DFT results

compound & symmetry & system & theory & remark & compression modulus [GPa] & expt. \\
\hline
perovskite KTaO$_{3}$ & - & started as Pm-3m & optB88-vdW & - & 193 & bulk modulus = 230 GPa \\
AsSbSTe$_{2}$ & No. 8 & - & PET-OMat-S (machine-learned potential) & doubtful: it relaxed to a cell whose proportions differ from the given one's by over 8% & 16 & - \\
CSe$_{2}$ & No. 136 & - & optB88-vdW & - & 7 & - \\
HfAg$_{3}$ & No. 129 & - & PET-MAD-S 1.6 (machine-learned potential) & - & 90 & - \\
ScBiTe & P4/nmm & - & LDA & - & 70 & - \\
Ru$_{3}$CuCo$_{3}$ & No. 160 & - & MACE-MPA-0 (machine-learned potential) & - & 228 & - \\
TiTaO$_{4}$ & No. 14 & - & MACE-MPA-0 (machine-learned potential) & - & 185 & - \\
Ca2Ge4Se3S3 & P2/m & - & PBEsol & - & 64 & - \\
Mg$_{2}$CoO$_{3}$ & No. 71 & - & SevenNet-0 (machine-learned potential) & not the ground state & 149 & - \\
Na$_{3}$LaAs$_{2}$ & No. 164 & - & PET-MAD-S 1.6 (machine-learned potential) & - & 44 & - \\
C$_{8}$H$_{12}$Se$_{4}$ & No. 2 & - & rVV10 & - & 12 & - \\
InGa5N3As3 & Pmm2 & - & SevenNet-0 (machine-learned potential) & - & 58 & - \\
NbIrCo & No. 194 & - & HSE06 & - & 300 & - \\
Hf$_{2}$NiSi$_{2}$ & No. 12 & - & PBEsol & - & 176 & - \\
ordered Cd$_{0.5}$Hg$_{0.5}$Te$_{0.75}$S$_{0.25}$ & No. 1 & - & PET-OMAD-S (machine-learned potential) & - & 44 & - \\
HfZrIr2Co2In2 & P-4m2 & - & LDA & - & 203 & - \\
TaPt$_{6}$Sn & No. 123 & - & HSE06 & - & 243 & - \\
Y$_{6}$AsS$_{4}$ & No. 63 & on the lattice of Sc6AsS4 & PBEsol & - & 188 & - \\
Ni$_{3}$Au$_{2}$Ga$_{2}$ & No. 166 & - & PET-OMat-S (machine-learned potential) & - & 120 & - \\
AgLi$_{2}$AsTe$_{4}$ & No. 121 & - & PET-MAD-S 1.6 (machine-learned potential) & - & 28 & - \\
ZrTiV$_{3}$Fe & No. 160 & - & PET-OMat-S (machine-learned potential) & - & 151 & - \\
MnAl & No. 221 & - & CHGNet 0.3.0 (machine-learned potential) & doubtful: the cell is unstable against strain in DFT & 95 & - \\
La4SiSbSe2 & Imma & - & SevenNet-0 (machine-learned potential) & - & 61 & - \\
Sr$_{2}$In$_{6}$Si & No. 164 & - & HSE06 & - & 41 & - \\